Calculations on a Ga atom (bonded to 4 O; 3.68 Å from the defect) at an O vacancy (charge +2; the missing O was bonded to 2 In and 1 Ga; nearest metals Ga at 2.1 Å, In at 2.2 Å, In at 2.4 Å, Ga at 2.9 Å and Ga at 3.4 Å) in amorphous indium gallium oxide with an atomic In:Ga ratio of 1:2 with DFT-r2SCAN (remark: such values missed their lab check; a learned potential made the glass) yield a C_Q(⁷¹Ga) of 11.7 MHz and a η (EFG) of 0.49. Calculations on a Ga atom (with a share of the trapped electrons; neighbours O at 1.88, 1.94, 1.96 and 2.03 Å; nearest metal Ga at 2.57 Å; 4.29 Å from the defect) at interstitial H (charge -1; as a hydroxyl; nearest metals Ga at 2.4 Å, In at 2.4 Å, Ga at 2.5 Å, Zn at 2.6 Å and Ga at 2.7 Å) in amorphous indium gallium zinc oxide with an atomic ratio of In:Ga:Zn = 1:4:1 with HSE06 on r²SCAN geometries (remark: such values missed their lab check; a learned potential made the glass; metals trap two of the electrons, and in HSE06 such forms are almost never as stable as charge +1) yield a C_Q(⁷¹Ga) of 10.2 MHz and a η (EFG) of 0.42. Calculations on a Ga atom (bonded to 4 O; 2.90 Å from the defect) at an O vacancy with one H 2.7 Å away (charge -1; as H on metal; the missing O was bonded to 1 In, 1 Ga and 1 Zn; the metals nearest to the vacant site are In at 1.3 Å, Ga at 1.6 Å, Zn at 2.7 Å, In at 3.1 Å and Ga at 3.4 Å) in melt-quenched amorphous InGaZnO₄ (quench rate 270 K/ps) with HSE06 on r²SCAN geometries (remark: such values missed their lab check; a learned potential made the glass; metals trap two of the electrons, and in HSE06 such forms are almost never as stable as charge +1; the sign means little, as η is near 1) yield a C_Q(⁷¹Ga) of -20.5 MHz. With LAK on r²SCAN geometries, we obtain for a Ga atom (bonded to 4 O; 3.70 Å from the defect) at interstitial H (charge +1; as a hydroxyl; nearest metals Ga at 2.4 Å, Zn at 2.7 Å, Ga at 2.8 Å, Zn at 2.8 Å and Ga at 3.4 Å) in amorphous gallium zinc oxide with an atomic Ga:Zn ratio of 1:1 (remark: such values missed their lab check; a learned potential made the glass; the sign means little, as η is near 1) a C_Q(⁷¹Ga) of -12.2 MHz.